Calculated properties

Within r2SCAN, CrCuSr2O3S(100) (P4/nmm, No. 129) (9.7 Å film) is found to have a maximum site-projected spin moment of 2.456 μB.
Within PBEsol, nickel on the cobalt site in Co2B (I4/mcm, No. 140) (1 in 16) is found to have a DOS within ~0.4 eV of E_F of 1.042 states/eV per atom, an electron spin polarization in an energy window around E_F of -46.60 %, a net magnetic moment of the simulation cell (spin only) of 13.74 μB and a maximum site-projected spin moment of 1.020 μB.
Tellurium on the sulfur site (next to 2 Mo and 1 V) in VMo2ZrS8 (Pmm2, No. 25) (1 in 16) was studied in r2SCAN+D3(BJ), where its substitution energy equals 0.9 eV.
Within r2SCAN, MoK2OF5 (I4mm, No. 107) is found to have a magnetic moment of 0.1 μB per atom.
The (11-20) surface of HfTa2NbN4 (P3m1) (4.5 Å film) was studied in HSE06, where its DOS within ~0.2 eV of E_F equals 0.355 states/eV per atom.
Within HSE06, Pd2Pt4Mg2B(101) (I4/mmm, No. 139) (9.3 Å film) is found to have a computed E_gap of 0.0 eV.
Within SOGGA, W5Ti3 (C2/m, No. 12) is found to have a DOS within ~0.4 eV of E_F of 0.979 states/eV per atom.
Au6PdMg (Fmmm, No. 69) was studied in EAM (force field), where its average volume per atom equals 17 Å³/atom.